Ga<sub>3</sub>PAsSb (space group P3m1, #156), substitutional tin impurity at the antimony site (Sn<sub>Sb</sub>), sublattice concentration 1/4 by WC (remark: doubtful: it includes the strain energy of another functional's geometry) => substitution energy 0.45 eV
TaWMo<sub>2</sub>Si<sub>8</sub> (space group Pmmm, #47) by AM05 => N(E) within ~0.4 eV of E<sub>F</sub> 0.217 states/eV per atom
ordered W<sub>0.5</sub>Mo<sub>0.5</sub>N (space group P6<sub>3</sub>/mmc, #194), neutral tungsten vacancy (V<sub>W</sub>), +0.75% biaxial epitaxial strain on (0001) (ordered-phase indexing), 32-atom simulation cell by optB88-vdW => N(E) within ~0.4 eV of E<sub>F</sub> 0.401 states/eV per atom
In<sub>2</sub>GaAl<sub>3</sub>N<sub>6</sub> (space group P31m, #157) by MACE-MPA-0+D3(BJ) (machine-learned potential) => atomic volume 12.2 Å³ per atom
TiMoN<sub>2</sub> (11-20) surface (space group P-6m2, #187), t<sub>film</sub> = 5.7 Å by PBEsol => WF 4.04 eV
ordered Zr<sub>0.5</sub>Ti<sub>0.5</sub>Si (010) surface (space group P2<sub>1</sub>/m, #11), t<sub>film</sub> = 3.7 Å by LDA => average nearest-neighbor distance ⟨d<sub>NN</sub>⟩ 2.501 Å, film thickness t from the outermost nuclear positions 2.065 Å, minimum nearest-neighbour distance 2.364 Å
ordered Sn<sub>0.25</sub>Ge<sub>0.75</sub>Sb (space group P-3m1, #164) by PET-OMAD-S (machine-learned potential) => atomic volume 24.9 Å³ per atom
cubic YSn<sub>3</sub> (111) surface, t<sub>film</sub> = 10.7 Å by PET-MAD-S 1.6 (machine-learned potential) => surface energy σ 0.45 J m⁻²